Computed values

DFT (PBEsol) predicts that Ba1 La1 Mn2 S5 (P4/mmm, no. 123) (under 8 GPa) has a net magnetic moment μ of 0.7 μB/atom. PBEsol+SOC gives Cs1 Gd1 O2 (P6₃/mmc, no. 194) (biaxially strained by +4.5% in the (0001) plane) a net magnetic moment μ of 1.7 μB/atom. DFT (PBEsol) predicts that EuCo4Sb3 (P4/mmm) has a net magnetic moment μ of 0.9 μB/atom. r2SCAN meta-GGA predicts that Bi2 Ni1 O6 (P4₂/mnm, no. 136) (AFM, alternating (001) planes) has a net magnetic moment μ of 0.0 μB/atom. optB88-vdW predicts that CoPd (P3m1) has a net magnetic moment μ of 1.0 μB/atom. Measurements on CoPd (phase not stated) find a saturation moment per atom of 1.16 μB. DFT (PBEsol) gives Ba3Mn2FeO9 (P3m1) a net magnetic moment μ of 0.3 μB/atom. r2SCAN meta-GGA predicts that Co1 Ir1 Ti4 (P4/mmm, no. 123) (remark: doubtful) has a net magnetic moment μ of 0.1 μB/atom. DFT (PBEsol) gives Au8 Mo1 (I4/mmm, no. 139) (constrained to the MoIr₈ lattice) a net magnetic moment μ of 0.1 μB/atom. HSE06 hybrid DFT predicts that ZnV2O4 (I41/amd) (at 4 GPa) has a net magnetic moment μ of 0.0 μB/atom. rVV10 gives VSn2S4Se2 (Cm) (spins ferromagnetic) a net magnetic moment μ of 0.1 μB/atom. MS-PBEl gives Se2 V1 (P3̄m1, no. 164) (AFM, alternating (101̄0) planes) (remark: doubtful) a net magnetic moment μ of 0.0 μB/atom. DFT-LDA predicts that cubic perovskite TlNiF₃ has a net magnetic moment μ of 0.0 μB/atom. As measured, TlNiF3 (6H, P63/mmc) has a saturation moment per atom of 0.084 μB (77 K). HSE03 predicts that Ba2 Mn1 O3 (P3̄m1, no. 164) has a net magnetic moment μ of 0.8 μB/atom. r2SCAN meta-GGA gives TaMoMn (Imma) a net magnetic moment μ of 0.6 μB/atom. r2SCAN meta-GGA predicts that Co1 Ni2 Ru1 (Pm, no. 6) has a net magnetic moment μ of 0.9 μB/atom. AM05 gives Fe1 Ni1 Pd1 Pt1 (Pmm2, no. 25) (biaxially strained by -3.6% in the (100) plane) a net magnetic moment μ of 1.1 μB/atom.